[RPBE] GaCuPCl (R3m) (remark: doubtful: it includes the strain energy of another functional's geometry): heat of formation = -0.4 eV atom⁻¹
[SevenNet-l3i5 (machine-learned potential)] InGa2AlSb2As2 (Cm): heat of formation = -0.2 eV atom⁻¹
[PET-MAD-S 1.6 (machine-learned potential)] Sc3AlInN5 (Cm): heat of formation = -1.5 eV atom⁻¹
[PBE+D3] SnSi6C7 (R3m) (remark: doubtful: it includes the strain energy of another functional's geometry): heat of formation = 0.0 eV atom⁻¹
[PET-OMat-S (machine-learned potential)] tetragonal LaC2 (I4/mmm): heat of formation = -0.2 eV atom⁻¹ [experiment: formation enthalpy = -17 kcal/mol (298 K)]
[GGA-PBEsol] RbAuI3 (C2/m): heat of formation = -0.9 eV atom⁻¹
[GGA-PBE] Cr2Nb2CN (P4mm) (remark: doubtful: it includes the strain energy of another functional's geometry): heat of formation = -0.6 eV atom⁻¹
[LAK] TaZr3C4 (Pm-3m) (remark: doubtful: it includes the strain energy of another functional's geometry): heat of formation = -0.9 eV atom⁻¹
[PET-OMat-S (machine-learned potential)] W6C5 (C2/m): heat of formation = 0.1 eV atom⁻¹
[r²SCAN] B2 CoFe (Pm-3m): heat of formation = -0.2 eV atom⁻¹
[GGA-PBEsol] WLi4O4 (I4/m): heat of formation = -2.0 eV atom⁻¹
[GGA-PBE] InGa3As2Sb2 (Fmm2): heat of formation = -0.2 eV atom⁻¹
[GGA-PBE] Ag3Li (P6_3/mmc) (remark: doubtful: it includes the strain energy of another functional's geometry): heat of formation = -0.1 eV atom⁻¹
[PET-OMat-S+D3(BJ) (machine-learned potential)] Na3AsS4 (P-421c): heat of formation = -0.9 eV atom⁻¹
[GGA-PBE] InTlI2, 2D sheet: heat of formation = -0.6 eV atom⁻¹
[GGA-PBEsol] beta-trigermanium tetranitride (P6_3/m) (remark: doubtful: it includes the strain energy of another functional's geometry): heat of formation = -0.1 eV atom⁻¹ [experiment: Ge3N4 (phase not stated): formation enthalpy = -65.3 kJ/mol (298 K)]
[GGA-PBEsol] Fe2AlSi (Fm-3m): heat of formation = -0.5 eV atom⁻¹
[revPBE] PtS2 (platinum disulphide) (Pnnm): heat of formation = -0.1 eV atom⁻¹ [experiment: PtS2 (P-3m1): formation enthalpy = -26 kcal/mol (298 K)]
[SevenNet-0+D3(BJ) (machine-learned potential)] Ti4SnZrHf2O16 (C2) (remark: doubtful: it relaxed to a cell whose proportions differ from the given one's by over 8%): heat of formation = -3.1 eV atom⁻¹
[PET-OMAD-S (machine-learned potential)] Zn2SSe (P3m1): heat of formation = -0.7 eV atom⁻¹
[DFT-LDA] Y3BiSe4 (Pm-3m) (remark: doubtful: it includes the strain energy of another functional's geometry): heat of formation = -1.4 eV atom⁻¹
[SevenNet-0 (machine-learned potential)] W3MoS5Se3 (Pm) (remark: doubtful: it includes the strain energy of another functional's geometry): heat of formation = -0.8 eV atom⁻¹
[GGA-PBE] Pr2Ni2I (P63/mmc): heat of formation = -0.7 eV atom⁻¹
[PBE+D3(BJ)] Sb2Te3 (antimony tritelluride) (Pnma): heat of formation = -0.1 eV atom⁻¹ [experiment: Sb2Te3 (rhombohedral, R-3m): formation enthalpy = -56.5 kJ/mol (298 K)]